{"formula": "rock salt lanthanum nitride(210)", "case": "top layer LaN, then LaN, from the bulk band edges", "xc": "r²SCAN", "ionization potential [eV]": 2.56}
{"formula": "SrSbAsO6", "sg": "P312", "case": "(10-10) surface, ending in 2 O over Sb, from the bulk band edges", "xc": "r²SCAN", "electron affinity [eV]": 4.38}
{"formula": "ClHMnO(001)", "sg": "Pnma", "case": "top layer H, then Cl", "xc": "r²SCAN+U+rVV10", "moment within spheres of topmost atoms (Mn) [μB]": 4.23}
{"formula": "Fe0.5Co0.5Si", "sg": "P2_13", "case": "random solid solution", "xc": "r²SCAN", "volume [Å³ per atom]": 10.7}
{"formula": "Ca2ZnN2", "sg": "I4/mmm", "case": "neutral Ca vacancy, Ca-rich", "xc": "r²SCAN", "unrelaxed formation energy [eV]": 6.54}
{"formula": "parawollastonite (calcium metasilicate)", "case": "hydrogen interstitial defect, under the most favorable growth conditions for the defect", "xc": "r²SCAN with HSE06 band edges", "formation energy with Fermi level at valence band top (charge +1) [eV]": -2.31, "formation energy with Fermi level at valence band top (charge 0) [eV]": 3.18, "formation energy with Fermi level at valence band top (charge -1) [eV]": 6.71}
{"formula": "Ca6O8Sn", "sg": "Fm-3m", "case": "tin-on-calcium antisite defect", "xc": "r²SCAN with HSE06 band edges", "remark": "further charges may be stable", "zero phonon line (hole capture at charge 0) [eV]": 3.03, "relaxation energy (hole capture at charge 0) [eV]": 1.13, "mean phonon energy (hole capture at charge 0) [meV]": 53, "lower bound on the Huang Rhys factor (hole capture at charge 0)": 21.1, "classical barrier to nonradiative capture (hole capture at charge 0) [eV]": 0.80, "emission peak if radiative (hole capture at charge 0) [eV]": 1.90}
{"formula": "AuInLa", "sg": "P-62m", "case": "neutral gold vacancy, 2d position, fractional coordinates 1/3, 2/3, 0.5, gold-rich environment", "xc": "r²SCAN", "unrelaxed formation energy [eV]": 2.04}
{"formula": "AgCrF4(001)", "sg": "P2_1/c", "case": "top layer F, then F and AgCr, from the bulk band edges", "xc": "r²SCAN+U", "ionization potential [eV]": 6.33}
{"formula": "Cu2HgGeSeS3", "sg": "Cm", "case": "F on S's site, site 4b at 0.35 0.28 0.22", "xc": "DD-RSH-CAM", "transition level above valence band (+1/0) [eV]": 1.26, "transition level below conduction band (+1/0) [eV]": 0.00}
{"formula": "Ca3Al2O6 (tricalcium aluminate)", "sg": "I4/mmm", "case": "(001)-oriented surface, top layer O, then Ca, from the bulk band edges", "xc": "HSE", "ionization potential [eV]": 5.14}
{"formula": "MgCd4Te5", "sg": "R3m", "case": "(01-120) surface, ending in MgCd4Te5 over MgCd4Te5, from the bulk band edges", "xc": "r²SCAN+rVV10", "electron affinity [eV]": 4.20}
{"formula": "beta-Si3N4", "sg": "P63/m", "case": "Al on Si's site next to O on N's site", "xc": "r²SCAN", "binding energy (positive if they attract) (Al_Si(-1) + O_N(+1) → Al_Si–O_N(0)) [eV]": 1.32}
{"formula": "Mg4N4Zr", "sg": "P-1", "case": "nitrogen vacancy, 2i site at (0.02, 0.32, 0.88)", "xc": "HSE", "remark": "further charges may be stable", "transition level above valence band (+3/+2) [eV]": 1.12, "transition level below conduction band (+3/+2) [eV]": 1.29, "transition level above valence band (+2/+1) [eV]": 1.14, "transition level below conduction band (+2/+1) [eV]": 1.27, "transition level above valence band (+1/0) [eV]": 2.38, "transition level below conduction band (+1/0) [eV]": 0.03}
{"formula": "SmCoO3 (samarium cobalt oxide)", "sg": "Pnma", "case": "(121)-oriented surface, top layer 4 O, then O, from the bulk band edges", "xc": "HSE", "remark": "4f levels left out", "ionization potential [eV]": 7.56}
{"formula": "BaCaZn", "sg": "P4/nmm", "xc": "r²SCAN+rVV10", "site moments (Zn) [μB]": 0.06}